Computed values

## LiNbRuSi (F-43m, no. 216)
PBEsol results
enthalpy of formation: -0.55 eV/atom

## Zr2AgNi3In2 (P-4m2, no. 115)
SevenNet-0 (machine-learned potential) results
remark: doubtful: it relaxed to a cell whose proportions differ from the given one's by over 8%
enthalpy of formation: -0.33 eV/atom

## Cd8SeTe7 (Pmm2)
LDA results
remark: doubtful: it includes the strain energy of another functional's geometry
enthalpy of formation: -0.35 eV/atom

## Cr6Al2GaB6 (C2/m, no. 12)
PBEsol results
enthalpy of formation: -0.46 eV/atom

## Pt3Au5 (Cmmm, no. 65)
r2SCAN results
enthalpy of formation: 0.05 eV/atom

## Sr4GaSi3 (Pmm2, no. 25)
N12 results
enthalpy of formation: -0.35 eV/atom

## Fe5Co2Ni (Cmm2)
PET-OMat-S (machine-learned potential) results
enthalpy of formation: 0.01 eV/atom

## La5BiSe4 (I4/m, no. 87)
vdW-DF-C09 results
remark: doubtful: it includes the strain energy of another functional's geometry
enthalpy of formation: -1.83 eV/atom

## Li2CoInF7 (Ima2, no. 46)
PBE+U results
enthalpy of formation: -2.80 eV/atom

## layered perovskite Sr2MoO4
LDA results
remark: doubtful: it includes the strain energy of another functional's geometry
enthalpy of formation: -3.01 eV/atom

## CuNi5Al2 (I4/mmm, no. 139)
MACE-MPA-0 (machine-learned potential) results
enthalpy of formation: -0.41 eV/atom

## Al4CN2Se (I-42m)
r2SCAN results
enthalpy of formation: -0.92 eV/atom

## Pt2Si3 (P-3m1, no. 164)
RPA@r2SCAN results
enthalpy of formation: -0.23 eV/atom

## MnNi5 (P-62m)
PET-OMat-S (machine-learned potential) results
enthalpy of formation: -0.05 eV/atom

## WMoRuNi (Pmm2)
AM05 results
enthalpy of formation: 0.04 eV/atom

## Sc2Co3Sn2 (R3m)
PET-OMat-S (machine-learned potential) results
enthalpy of formation: -0.43 eV/atom